DFT results

Calculations on Au5Al (C2/m, no. 12) with DFT (r2SCAN) yield a net spin moment of 0.00 μB per atom.
Calculations on LaIn7Se20 (Cm, no. 8) with r2SCAN+rVV10 yield a net spin moment of 0.00 μB per atom.
With DFT (r2SCAN), we obtain for Pr3Th5As8 (R-3m) (remark: 4f moments left out) a net spin moment of 0.00 μB per atom.
Calculations on BiPd2Te3 (P-3m1, no. 164) with DFT (r2SCAN) yield a net spin moment of 0.00 μB per atom.
Calculations on 1H-CaAlSi with DFT (r2SCAN) yield a net spin moment of 0.00 μB per atom.
With r2SCANh, we obtain for Hf2ZrN4 (Cmcm, no. 63) a net spin moment of 0.00 μB per atom.
With r2SCAN+U, we obtain for sodium trivanadate (P2_1/m, no. 11) a net spin moment of 0.00 μB per atom.
With DFT (r2SCAN), we obtain for Co2AlGe2 (P3m1) a net spin moment of 0.00 μB per atom.
With DFT (r2SCAN), we obtain for niobium dioxide fluoride (Cc, no. 9) a net spin moment of 0.00 μB per atom.
Calculations on CuPt-type PdAg with DFT (r2SCAN) yield a net spin moment of 0.00 μB per atom.
With r2SCAN+rVV10, we obtain for titanium diantimonide (I4/mcm, no. 140) a net spin moment of 0.00 μB per atom.
With DFT (r2SCAN), we obtain for Zr6O2N (P-31m, no. 162) a net spin moment of 0.00 μB per atom.
With DFT (r2SCAN), we obtain for MgPd7As2 (I4/mmm, no. 139) a net spin moment of 0.00 μB per atom.
Calculations on CdAlAsTe (R3m, no. 160) with DFT (r2SCAN) yield a net spin moment of 0.00 μB per atom.
With DFT (r2SCAN), we obtain for LaNi3Zn2 (P6/mmm) a net spin moment of 0.00 μB per atom.
Calculations on K16TlBi7Cl40 (Cm) with HSEsol yield a net spin moment of 0.00 μB per atom.
Calculations on HfTaSe (P4/nmm, no. 129) with optB86b-vdW yield a net spin moment of 0.00 μB per atom.
Calculations on Bi2Ge2S5 (P-3m1, no. 164) with r2SCAN+rVV10 yield a net spin moment of 0.00 μB per atom.
With DFT (r2SCAN), we obtain for CoSc7W12O48 (P1, no. 1) a net spin moment of 0.00 μB per atom.
With hybrid DFT (HSE06), we obtain for Sr3Zr2O7 (Cmc21) a net spin moment of 0.00 μB per atom.
With r2SCAN+rVV10, we obtain for Ag16Cd7Ge8TaTe8Se24 (Cm, no. 8) a net spin moment of 0.00 μB per atom.
With r2SCAN+U, we obtain for CaW3O9 (P2_1/m, no. 11) a net spin moment of 0.15 μB per atom.
Calculations on K6ZnSe4 (P6_3mc, no. 186) with r2SCAN+rVV10 yield a net spin moment of 0.00 μB per atom.
Calculations on Ti7RuV16O32 (I222) with hybrid DFT (HSE06) (remark: the magnetic order is undecided) yield a net spin moment of 0.07 μB per atom.
With r2SCAN+rVV10, we obtain for C15 ZrW2 a net spin moment of 0.00 μB per atom.
Calculations on AgBiF4 (P4/mmm, no. 123) with r2SCAN0 yield a net spin moment of 0.00 μB per atom.
Calculations on MnW23N48 (C222) with DFT (r2SCAN) (remark: the magnetic order is undecided) yield a net spin moment of 0.01 μB per atom.
With DFT (r2SCAN), we obtain for MgNi5As2 (P2_1/m, no. 11) a net spin moment of 0.00 μB per atom.
Calculations on Cu2CdSiO4 (Pc, no. 7) with DFT (r2SCAN) yield a net spin moment of 0.00 μB per atom.
With DFT (r2SCAN), we obtain for CrFe4 (Fmmm) a net spin moment of 1.88 μB per atom.
Calculations on KSbO2 (C2/c) with DFT (r2SCAN) yield a net spin moment of 0.00 μB per atom.
Calculations on Be16PbSi15As16P16 (P1, no. 1) with r2SCANh yield a net spin moment of 0.00 μB per atom.